DFT results

r2SCAN+rVV10 gives TiCp(OMe)3 adsorbed on hydroxylated α-Al2O3(0001), with 15.3 bridging OH per nm² (0.73 intact molecules per nm²) a total Bader charge summed over the adsorbate atoms, net of nuclear charge of 0.01 e and a vacuum-level change caused by the adsorbate of -0.56 eV. r2SCAN+rVV10 gives InMe3 adsorbed on Ir(111), with a quarter layer of O in fcc hollows (2×2) (0.98 intact molecules per nm²) (remark: at best metastable, as a reacted form is lower in r2SCAN+rVV10) a total Bader charge summed over the adsorbate atoms, net of nuclear charge of 0.12 e and an adsorption-induced work function change of -0.29 eV. r2SCAN+rVV10 predicts that H2O2 adsorbed on α-cristobalite SiO2(101) with 2.4 –OSi(CH3)3 and 2.4 –OH per nm² (0.61 intact molecules per nm²) (remark: one of several forms of this termination; at best metastable, as a reacted form is lower in r2SCAN+rVV10) has a total Bader charge summed over the adsorbate atoms, net of nuclear charge of -0.03 e and a vacuum-level change caused by the adsorbate of 0.16 eV. rev-vdW-DF2 predicts that RuCp(CO) adsorbed on Ru(0001) has a q_Bader(ads) of -0.35 e, a work-function difference between the surface with and without the adsorbate, one adsorbate per 1.02 nm² of -0.84 eV and an upper end of the adsorbate's harmonic vibrational spectrum of 3159 cm⁻¹. rev-vdW-DF2 gives SiH3 adsorbed on Si-terminated C54-TiSi2(111) precovered with 17.6 Si per nm² (1.36 nm² cell) (remark: the surface itself rearranges; the layer rearranges into a lower form than its reference; the layer has a lower arrangement that the search missed; the search may have missed a lower arrangement of the layer) a q_Bader(ads) of 0.06 e, a work function change upon adsorption, ΔΦ of 0.04 eV and an upper end of the adsorbate's harmonic vibrational spectrum of 2147 cm⁻¹. rev-vdW-DF2 predicts that SiHCl on W(110) (remark: some starts fell apart, so it may be short-lived) has a q_Bader(ads) of -0.46 e, a work-function difference between the surface with and without the adsorbate, one adsorbate per 1.14 nm² of 0.13 eV and an upper end of the adsorbate's harmonic vibrational spectrum of 1611 cm⁻¹. rev-vdW-DF2 predicts that cyclo[C(CH3)(O)CHCHCHCH](ads) on Rh(211) has a q_Bader(ads) of -0.55 e, a work-function difference between the surface with and without the adsorbate, one adsorbate per 1.07 nm² of -0.68 eV and an upper end of the adsorbate's harmonic vibrational spectrum of 3063 cm⁻¹. rev-vdW-DF2 gives Ni(CH2CHCH2)Cp adsorbed on Al/Ni-terminated NiAl(110) precovered with 0.6 Ni(Cp) per nm² (1.64 nm² cell) a q_Bader(ads) of 0.00 e, a work function change upon adsorption, ΔΦ of -0.35 eV and an upper end of the adsorbate's harmonic vibrational spectrum of 3152 cm⁻¹. r2SCAN+rVV10 predicts that tBuNH2 adsorbed on Si(100)-(2×1), with one Cl on each dimer atom (0.85 intact molecules per nm²) (remark: at best metastable, as a reacted form is lower in r2SCAN+rVV10) has a total Bader charge summed over the adsorbate atoms, net of nuclear charge of 0.02 e and a vacuum-level change caused by the adsorbate of -0.07 eV. rev-vdW-DF2 predicts that surface-bound CHC(C)CHCHC on silicon-terminated NiSi2(111) (remark: the surface itself rearranges) has a q_Bader(ads) of -3.23 e, a work-function difference between the surface with and without the adsorbate, one adsorbate per 1.15 nm² of -0.25 eV and an upper end of the adsorbate's harmonic vibrational spectrum of 3066 cm⁻¹. r2SCAN+rVV10 gives CF4 adsorbed at the hydroxylated (111) facet of bixbyite-structured Y2O3 bearing 3.1 bridging OH groups per nm² (0.52 intact molecules per nm²) a total Bader charge summed over the adsorbate atoms, net of nuclear charge of -0.04 e and a vacuum-level change caused by the adsorbate of -0.11 eV. r2SCAN+rVV10 gives CF3COOH on 4H-polytype SiC(0001) whose top Si atoms each carry one OH (1.02 intact molecules per nm²) (remark: an idealized termination) a total Bader charge summed over the adsorbate atoms, net of nuclear charge of -0.04 e and a vacuum-level change caused by the adsorbate of 0.61 eV. r2SCAN+rVV10 gives AlCl3 on Ge(110) terminated by one H atom per surface Ge atom (0.74 intact molecules per nm²) a total Bader charge summed over the adsorbate atoms, net of nuclear charge of -0.03 e and a vacuum-level change caused by the adsorbate of 0.78 eV. r2SCAN+rVV10 predicts that SiPh(OMe)3 adsorbed on hydroxylated monoclinic HfO2(-111), with 2.3 terminal OH and 2.3 bridging OH per nm² (0.76 intact molecules per nm²) has a total Bader charge summed over the adsorbate atoms, net of nuclear charge of 0.09 e and a vacuum-level change caused by the adsorbate of -0.24 eV. rev-vdW-DF2 predicts that Mo(N(CH3)2)(ads) on Mo(321) has a q_Bader(ads) of -0.31 e, a work-function difference between the surface with and without the adsorbate, one adsorbate per 1.11 nm² of -0.52 eV and an upper end of the adsorbate's harmonic vibrational spectrum of 2957 cm⁻¹. rev-vdW-DF2 gives Ti(CH3CH(CH3)O)4(NH3) adsorbed on N/Ti-terminated TiN(100) a q_Bader(ads) of -0.84 e, a work-function difference between the surface with and without the adsorbate, one adsorbate per 1.34 nm² of -1.17 eV and an upper end of the adsorbate's harmonic vibrational spectrum of 3463 cm⁻¹.